At the r2SCAN level, ErB₂C₂ (space group P4/mbm) shows a formation enthalpy of -0.55 eV atom⁻¹. According to r2SCAN, Li₅AsS₄Cl₂ (space group Amm2) has a net magnetic moment μ of 0.00 μ_B/atom. At the HSE06 level, Mg₂In₃Sb₄Cl (space group I4̄m2) shows a calculated Eg of 0.61 eV. At the PBEsol, from the optical spectrum level, CaMgCd (space group P4/nmm) (wavelength: 1000, thickness: 10) shows an intraband plasma energy ħω_p of 5.38 eV. At the PBEsol level, Ti₄CNF₄ (space group P2/m) shows a net magnetic moment μ of 0.00 μ_B/atom. Experiment gives Ag2ZnSnS4 (pirquitasite, I-4) a density of 4.822 g/cm³ (X-ray density, natural mineral). According to r2SCAN+rVV10, stannite Ag₂ZnSnS₄ has a calculated density of 4.86 g/cm3, an energy above the convex hull of competing phases of 27 meV/atom and a cohesive energy Ec of 3.44 eV atom⁻¹. At the HSE06 level, ThCu₂P₂ (space group P3̄m1) shows a bandgap calculated with the HSE06 hybrid functional of 0.38 eV. According to r2SCAN with the coupling to phonons, TbSc4S5 (space group I4/m) has a linear specific heat coefficient at the r2SCAN level of 23.85 mJ/(mol K²). According to r2SCAN, As₃P (space group R3̄m) has a formation enthalpy of 0.03 eV atom⁻¹. According to r2SCAN, for the best-conducting or the mean polarisation, Sc₃CoC₄ (space group Immm) has a lowest plasmon energy for the electric field along the most conductive direction or averaged over directions of 21.83 eV. At the r2SCAN level, LiY₃SiSe₆S (space group P6₃) shows a piezoelectric coefficient e33 along the direction of its maximum of 1.89 C/m², a maximum longitudinal piezoelectric strain coefficient of 117.4 pC/N, a maximum piezoelectric voltage constant g33 of 275.9 mV m/N, a maximum shear piezoelectric coefficient of 129.6 pC/N, a dh of 19.2 pC/N and a maximum thickness-mode coupling k_t² for longitudinal bulk acoustic waves of 27.3 %. At the HSE06 level, Pb(SCN)Cl (space group P1̄) shows a calculated Eg of 3.57 eV. According to DD-r2SCANH with spin-orbit coupling, elpasolite Cs₂AgSbCl₆ has a calculated Eg of 3.00 eV. According to r2SCAN+rVV10, NaPdIn₂ (space group P4/mmm) has a calculated density of 7.51 g/cm3, a cohesive energy Ec of 2.94 eV atom⁻¹ and a D(EF) of 0.351 per eV per atom. According to r2SCAN+rVV10, K₂ZnSb₄ (space group I4̄2d) has a formation enthalpy of -0.34 eV atom⁻¹. At the r2SCAN level, KSbSe₂ (space group R3̄m) shows a formation enthalpy of -0.78 eV atom⁻¹. At the r2SCAN+rVV10 level, AgScTe₂ (space group R3̄m) shows a calculated density of 6.41 g/cm3, an energy above the convex hull of competing phases of 62 meV/atom and a cohesive energy Ec of 3.97 eV atom⁻¹. According to HSE06, ZnIn₂GeO₆ (space group R3) has a calculated smallest direct gap of 3.13 eV, a calculated density of 6.94 g/cm3 and an energy above the convex hull of competing phases of 86 meV/atom. According to r2SCAN, LiB₆C (space group Amm2) has an electronic dielectric constant of 7.22, a lowest zone-center optical phonon frequency of 121 1/cm and a wavenumber of the highest vibrational mode at the Brillouin zone center with TO–LO splitting of 1580 1/cm. According to a calculation of effective masses (r2SCAN on HSE06's structure, without spin-orbit coupling), InSnSbO₆ (space group P312) has an effective hole mass mh* along the direction of smallest mass of 1.54 m0, an effective hole mass mh* along the direction of largest mass of 16.05 m0, a splitting between the top two valence bands at the VBM of 0.48 eV, a smallest r²SCAN direct gap between the first and second conduction bands near the band edge of 4.97 eV and a smallest energy separation to the next band among states near the valence band maximum of 0.08 eV. According to r2SCAN, SrGa₂AsH₂ (space group C2) (non-spin-polarized) has a calculated density of 4.45 g/cm3 and a cohesive energy Ec of 2.95 eV atom⁻¹. At the r2SCAN level, SnGe₂O₆ (space group P3̄1m) shows a net magnetic moment μ of 0.00 μ_B/atom. According to HSE06, Li₄ZnO₃ (space group Pmn2₁) has a calculated smallest direct gap of 4.35 eV. At the PBEsol level, Cs₄PtAu₃ (space group C2/m) (wavelength: 1064, thickness: 10) shows a CIELAB chroma C*ab of 5, a solar absorptance of a flat surface of 65 %, a visible light transmission (VLT) at 10 nm film thickness of 69 %, a width of the hyperbolic energy window of 1.24 eV and a polarised reflectance contrast ΔR at 1064 nm of 70 points. According to r2SCAN, RbGeBrCl₂ (space group Pna2₁) has a formation enthalpy of -1.38 eV atom⁻¹. According to r2SCAN, TlTiOF₃ (space group Pmm2) has an atomic volume of 15.9 Å3/atom. According to r2SCAN, SbF₅ (space group I4/m) has a calculated density of 4.24 g/cm3 and a cohesive energy Ec of 3.56 eV atom⁻¹. According to r2SCAN+rVV10, BiSbO₃ (space group P2₁/c) has a formation enthalpy of -1.39 eV atom⁻¹. According to phonons alone in r2SCAN, at 300 K, MgIr4Al3 (space group P4/mmm) has an electron λ_mfp (300 K, r2SCAN) of 105.2 nm. According to PBEsol, NaIr2Si2 (space group I4/mmm) has a resistivity ρ at 300 K of 27.4 micro-ohm cm. At the r2SCAN+rVV10 level, HgTe₂O₅ (space group P2₁) shows a static dielectric constant κ of 38.3. At the r2SCAN level, LiIr₂O₆ (space group R3) shows an atomic volume of 10.2 Å3/atom.